Computed values

## Ta3Ru4Ga (space group P4/mmm, No. 123)
r2SCAN results
ε2^inter(3 eV): 28
ε2^inter(5 eV): 15

## TaRh2Pt (space group P4/mmm, No. 123)
r2SCAN results
ε2^inter(3 eV): 37
ε2^inter(5 eV): 9.8

## ZrFe4Cu (space group F-43m, No. 216)
r2SCAN results
ε2^inter(0.5 eV): 79
ε2^inter(0.75 eV): 70
ε2^inter(1 eV): 57
ε2^inter(1.25 eV): 42
ε2^inter(1.5 eV): 31
ε2^inter(2 eV): 23

## Mg5WIr6 (space group Immm, No. 71)
r2SCAN results
ε2^inter(0.5 eV): 34
ε2^inter(0.75 eV): 23
ε2^inter(1 eV): 25
ε2^inter(1.25 eV): 29
ε2^inter(1.5 eV): 25
ε2^inter(2 eV): 21

## NiIrSe4 (space group C2/m, No. 12)
r²SCAN+rVV10 results
ε2^inter(3 eV): 12
ε2^inter(5 eV): 5.0

## NaTl2 (space group I4/mmm)
r2SCAN results
ε2^inter(3 eV): 8.4
ε2^inter(5 eV): 2.1

## La2Ir2Ga (space group Immm, No. 71)
r2SCAN results
ε2^inter(0.5 eV): 55
ε2^inter(0.75 eV): 34
ε2^inter(1 eV): 32
ε2^inter(1.25 eV): 29
ε2^inter(1.5 eV): 20
ε2^inter(2 eV): 14

## TiVCrFe (space group P4mm)
r2SCAN results
ε2^inter(3 eV): 25
ε2^inter(5 eV): 9.4

## Ca2Pt2GaGe3 (space group Cm, No. 8)
r2SCAN results
ε2^inter(3 eV): 12
ε2^inter(5 eV): 8.8

## SrMg2Ga4Al (space group R-3m, No. 166)
r2SCAN results
ε2^inter(3 eV): 11
ε2^inter(5 eV): 2.9

## SrAg9Zn2 (space group I41/amd)
r2SCAN results
ε2^inter(0.5 eV): 195
ε2^inter(0.75 eV): 80
ε2^inter(1 eV): 37
ε2^inter(1.25 eV): 20
ε2^inter(1.5 eV): 12
ε2^inter(2 eV): 4.8

## Ba2Cu3Zn (space group Fmmm, No. 69)
r2SCAN results
ε2^inter(3 eV): 6.9
ε2^inter(5 eV): 2.7

## ScRhAl5 (space group P4/mmm, No. 123)
r2SCAN results
ε2^inter(3 eV): 15
ε2^inter(5 eV): 9.0

## SrCa4Al5Sn (space group P-6m2)
r2SCAN results
ε2^inter(0.5 eV): 33
ε2^inter(0.75 eV): 31
ε2^inter(1 eV): 29
ε2^inter(1.25 eV): 30
ε2^inter(1.5 eV): 23
ε2^inter(2 eV): 24

## ScCoSi2 (space group Cmcm, No. 63)
r2SCAN results
ε2^inter(0.5 eV): 17
ε2^inter(0.75 eV): 22
ε2^inter(1 eV): 24
ε2^inter(1.25 eV): 22
ε2^inter(1.5 eV): 22
ε2^inter(2 eV): 19

## V3WMo4 (space group P4/mmm, No. 123)
r2SCAN results
ε2^inter(0.5 eV): 43
ε2^inter(0.75 eV): 34
ε2^inter(1 eV): 33
ε2^inter(1.25 eV): 35
ε2^inter(1.5 eV): 32
ε2^inter(2 eV): 25

## TiVB4 (space group P6/mmm, No. 191)
r2SCAN results
ε2^inter(0.5 eV): 25
ε2^inter(0.75 eV): 27
ε2^inter(1 eV): 33
ε2^inter(1.25 eV): 32
ε2^inter(1.5 eV): 24
ε2^inter(2 eV): 18

## Ti5B6 (space group Cmmm, No. 65)
r2SCAN results
ε2^inter(3 eV): 16
ε2^inter(5 eV): 8.6

## LaCoBN (space group P4/nmm, No. 129)
r2SCAN results
ε2^inter(0.5 eV): 6.9
ε2^inter(0.75 eV): 10
ε2^inter(1 eV): 17
ε2^inter(1.25 eV): 18
ε2^inter(1.5 eV): 17
ε2^inter(2 eV): 15

## Hf2AuAl3 (space group R-3m)
r2SCAN results
ε2^inter(0.5 eV): 49
ε2^inter(0.75 eV): 45
ε2^inter(1 eV): 30
ε2^inter(1.25 eV): 26
ε2^inter(1.5 eV): 24
ε2^inter(2 eV): 20

## Yb2Sn (space group P63/mmc, No. 194)
r2SCAN results
ε2^inter(3 eV): 11
ε2^inter(5 eV): 7.1

## Fe2CoSn (space group F-43m, No. 216)
r2SCAN results
ε2^inter(3 eV): 9.6
ε2^inter(5 eV): 7.3

## LaSnSe (space group P4/nmm, No. 129)
r²SCAN+rVV10 results
ε2^inter(3 eV): 8.0
ε2^inter(5 eV): 6.8

## YCu4 (space group I4/mmm)
r2SCAN results
ε2^inter(0.5 eV): 63
ε2^inter(0.75 eV): 30
ε2^inter(1 eV): 31
ε2^inter(1.25 eV): 34
ε2^inter(1.5 eV): 15
ε2^inter(2 eV): 7.7

## Th5GeSe4 (space group Immm, No. 71)
r²SCAN+rVV10 results
ε2^inter(3 eV): 7.9
ε2^inter(5 eV): 4.6

## La2YPd4Sn3 (space group P-4m2, No. 115)
r2SCAN results
ε2^inter(3 eV): 9.6
ε2^inter(5 eV): 7.2

## ScW4Mo5 (space group P4/mmm, No. 123)
r2SCAN results
ε2^inter(3 eV): 21
ε2^inter(5 eV): 19

## LaCu11Al (space group C2/m, No. 12)
r2SCAN results
ε2^inter(3 eV): 12
ε2^inter(5 eV): 5.6

## BaGa7 (space group C2/m, No. 12)
r2SCAN results
ε2^inter(3 eV): 19
ε2^inter(5 eV): 3.8

## NaPdH3 (space group Pm-3m)
r2SCAN results
ε2^inter(0.5 eV): 3.6
ε2^inter(0.75 eV): 3.9
ε2^inter(1 eV): 4.3
ε2^inter(1.25 eV): 5.1
ε2^inter(1.5 eV): 6.4
ε2^inter(2 eV): 15

## NaPuBe2H8 (space group P-3)
r2SCAN results
ε2^inter(0.5 eV): 2.0
ε2^inter(0.75 eV): 3.1
ε2^inter(1 eV): 2.1
ε2^inter(1.25 eV): 1.9
ε2^inter(1.5 eV): 0.46
ε2^inter(2 eV): 0.68

## Ag5Zn5Ga2 (space group C2/m, No. 12)
r2SCAN results
ε2^inter(0.5 eV): 92
ε2^inter(0.75 eV): 70
ε2^inter(1 eV): 58
ε2^inter(1.25 eV): 45
ε2^inter(1.5 eV): 32
ε2^inter(2 eV): 18